We ran r2SCAN on r2SCAN+rVV10 geometries on the adsorbed product of the step N-H* + HfCl4 → N-HfCl3* + HCl on θ-TaN(0001), with a full layer of NH in the places of the next N (coverage 1.12 per nm²) (remark: an idealized termination; the product may have lower forms) and found that its Φ_(surface+adsorbate) is 5.82 eV.
When a nitrogen interstitial defect (N_i) in bixbyite In2O3 (charge +2, C1 symmetry) is calculated with PBEsol at r2SCAN's lattice, the mean N–O distance (defect N to 2 O neighbours) is 1.344 Å.
We ran PBE0-D3(BJ)/SMD//B3LYP-D4 on the aqueous cleavage of the In-As bond of InCl2(H2O)-AsH2 (a cluster model of InAs) by H3PO4 (3 further explicit waters, etchant at 1 mol/L, a path on which the metal first binds the new group) (remark: this method missed its lab check; includes the metal's uptake of water; the metal may hold too few waters) and found that its complexation free energy at 25 °C (reactant complex minus separated reactants) is 7.3 kJ/mol, its G(TS1) − G(separated reactants) for In–O formation at 25 °C is 24.8 kJ/mol, its free energy of intermediate 1 (bond not yet cleaved, new ligand other than water bound to the metal) at 25 °C with respect to the separated reactants is -10.9 kJ/mol, its free energy of the hydrogen-transfer transition state TS2 with respect to the isolated reactants at 25 °C is 46.8 kJ/mol, its Gibbs free energy of the second intermediate (bond intact, new non-water ligand on the metal) relative to the separated reactants at 25 °C is 15.9 kJ/mol and its Gibbs free energy change from the isolated reactants to transition state 3 (indium–arsenic bond scission) at 25 °C is 37.8 kJ/mol.
We ran r2SCAN + harmonic transition-state theory on the •Ga≡N3 defect near the interface of SiO2 on polar-face Al0.25Ga0.75N (0.6 Å into the Al0.25Ga0.75N from interface 1, the metal face, (0001), of Al0.25Ga0.75N against SiO2, total charge +1, reaction: Ga-H + H on an anion → bare Ga + H2) (remark: one path at one site in one model; only H's modes are counted, with one too many at the saddle; no tunnelling; not checked against measurements) and found that its reverse-rate isotope ratio, H over D, at T = 125 °C is 1.3 and its reverse-rate isotope ratio, H over D, at T = 400 °C is 1.3.
When the gas-phase dissociative electron attachment e⁻ + Zr(vinyl)(OMe)3 → Zr(vinyl)(OMe)2 + OCH3⁻ is calculated with r2SCAN-D4//ωB97X-D3(BJ) (remark: not checked against measurements), the thermochemical reaction threshold ΔE(0 K) is 3.28 eV.
We ran DD-PBE0 on one added water molecule (whole or as two hydroxyls) in amorphous Ga-Zn oxide (Ga:Zn = 2:1) (at a site beside a void where it rests at charge 0 as two hydroxyls, with O bonded to Zn at 2.03 Å, Zn at 2.10 Å, Zn at 2.11 Å, and O bonded to Ga at 1.88 Å, Zn at 2.09 Å, Fermi level at the conduction band minimum, against water vapour) (remark: a learned potential made the glass; not checked against measurements, and a related check on crystals missed; without dispersion; one site in one model) and found that its formation energy of the defect in the 0 charge state is -0.61 eV.
When regular Al-O bonding site near the all-amorphous interface of Al2O3 on In3GaZn2O8 (2.8 Å into the amorphous Al2O3 from interface 2, total charge 0, reaction: Al-O + H2 → Al-H + H-O) is calculated with hybrid DFT (HSE06) (remark: one path at one site in one model; not checked against measurements), the initial-state energy on the reaction path, measured from the bare neutral site and isolated H2 is 1.45 eV and the apparent reaction barrier measured from the isolated neutral site and gaseous H2 is 2.01 eV.
When the gas-phase reaction GeMe3(SiMe3) → GeMe3 + SiMe3 is calculated with r2SCAN-D4//PBE0-D3(BJ), the DH_298 (bond dissociation enthalpy) is 291.6 kJ/mol.